Calculated properties

Within r2SCAN, an O atom (bonded to 1 In and 3 Ga; 3.34 Å from the defect) at interstitial H (charge +1; as a hydroxyl; nearest metals Ga at 2.4 Å, Ga at 2.5 Å, In at 2.6 Å, In at 2.6 Å and In at 2.7 Å) in a-InGaO (In:Ga = 1:1) (remark: not checked against measurements; a learned potential made the glass; without the cell's charged background, about 0.2 eV higher per unit of positive charge; with the core hole its sign may differ) is found to have an initial-state O 1s core-level shift (CLS) from the mean O binding energy in the defect-free film of -0.20 eV and a change in the atom's initial-state O 1s binding energy on introducing the defect of -0.02 eV.

An O atom (bonded to 4 In; 2.61 Å from the defect) at interstitial H (charge +1; as a hydroxyl; nearest metals Zn at 2.4 Å, In at 2.6 Å, Zn at 2.7 Å, In at 2.7 Å and In at 2.8 Å) in a-InZnO (In:Zn = 5:1) was studied in r2SCAN (remark: not checked against measurements; a learned potential made the glass; without the cell's charged background, about 0.2 eV higher per unit of positive charge; with the core hole its sign may differ), where its initial-state O 1s core-level shift (CLS) from the mean O binding energy in the defect-free film equals 0.22 eV and its change in the atom's initial-state O 1s binding energy on introducing the defect equals 0.06 eV.

An O atom (bonded to 2 In and 1 Zn; 3.76 Å from the defect) at an O vacancy (charge +2; the missing O was bonded to 2 In and 2 Zn; nearest metals In at 2.1 Å, In at 2.2 Å, Zn at 2.4 Å, Zn at 2.7 Å and Zn at 3.3 Å) in a-InZnO (In:Zn = 1:1) was studied in r2SCAN (remark: not checked against measurements; a learned potential made the glass; without the cell's charged background, about 0.2 eV higher per unit of positive charge; with the core hole its sign may differ), where its initial-state O 1s core-level shift (CLS) from the mean O binding energy in the defect-free film equals -0.25 eV and its change in the atom's initial-state O 1s binding energy on introducing the defect equals 0.10 eV.

An O atom (bonded to 2 In and 1 Zn; 2.95 Å from the defect) at an O vacancy holding one H (charge +1; as H on metal; the missing O was bonded to 3 In; nearest metals In at 2.0 Å, In at 2.5 Å, In at 3.2 Å, In at 3.3 Å and Ga at 3.5 Å) in amorphous multicomponent oxide with In, Ga and Zn cations in a mole ratio of 3:2:1 was studied in r2SCAN (remark: not checked against measurements; a learned potential made the glass; without the cell's charged background, about 0.2 eV higher per unit of positive charge; with the core hole its sign may differ), where its initial-state O 1s core-level shift (CLS) from the mean O binding energy in the defect-free film equals 0.07 eV and its change in the atom's initial-state O 1s binding energy on introducing the defect equals 0.29 eV.

Within r2SCAN, an O atom (bonded to 2 Ga; 3.30 Å from the defect) at an O vacancy holding one H (charge -1; as H on metal; the missing O was bonded to 2 In, 1 Ga and 1 Zn; nearest metals In at 1.7 Å, Zn at 2.2 Å, Ga at 2.3 Å, In at 3.1 Å and Ga at 3.4 Å) in amorphous In-Ga-Zn oxide (In:Ga:Zn = 2:3:1) (remark: not checked against measurements; a learned potential made the glass; it may ionize in a larger cell; metals trap two of the electrons, and in HSE06 such forms are almost never as stable as charge +1; without the cell's charged background, about 0.2 eV higher per unit of positive charge; with the core hole its sign may differ) is found to have an initial-state O 1s core-level shift (CLS) from the mean O binding energy in the defect-free film of -0.55 eV and a change in the atom's initial-state O 1s binding energy on introducing the defect of 0.08 eV.

An O atom (of a hydroxyl; neighbours Ga at 1.91 Å (which has 5 O), Ga at 2.07 Å (5 O), In at 2.31 Å (6 O); H at 1.003 Å; 1.0 Å from the defect) at interstitial H (charge +1; as a hydroxyl; nearest metals Ga at 2.3 Å, Ga at 2.5 Å, Ga at 2.6 Å, In at 2.8 Å and In at 2.9 Å) in amorphous In-Ga oxide (In:Ga = 1:2) was studied in r2SCAN (remark: not checked against measurements; a learned potential made the glass; without the cell's charged background, about 0.2 eV higher per unit of positive charge; with the core hole its sign may differ), where its initial-state O 1s core-level shift (CLS) from the mean O binding energy in the defect-free film equals 1.13 eV and its change in the atom's initial-state O 1s binding energy on introducing the defect equals 1.62 eV.

An O atom (bonded to 4 Zn; 2.76 Å from the defect) at interstitial H (charge -1; as H on metal; nearest metals In at 1.8 Å, Zn at 1.9 Å, Zn at 2.1 Å, In at 2.9 Å and In at 2.9 Å) in a-InZnO (In:Zn = 1:2) was studied in r2SCAN (remark: not checked against measurements; a learned potential made the glass; usually not the lowest form at this charge; without the cell's charged background, about 0.2 eV higher per unit of positive charge; with the core hole its sign may differ), where its initial-state O 1s core-level shift (CLS) from the mean O binding energy in the defect-free film equals -0.23 eV and its change in the atom's initial-state O 1s binding energy on introducing the defect equals 0.03 eV.

An O atom (bonded to 4 Zn; 3.63 Å from the defect) at an O vacancy holding two H (charge 0; as two H on metals; the missing O was bonded to 4 Zn; nearest metals Zn at 1.6 Å, Zn at 1.8 Å, Zn at 2.3 Å, Zn at 2.6 Å and Zn at 3.4 Å) in a-GaZnO (Ga:Zn = 1:2) was studied in r2SCAN (remark: not checked against measurements; a learned potential made the glass; with the core hole its sign may differ), where its initial-state O 1s core-level shift (CLS) from the mean O binding energy in the defect-free film equals 0.58 eV and its change in the atom's initial-state O 1s binding energy on introducing the defect equals 0.06 eV.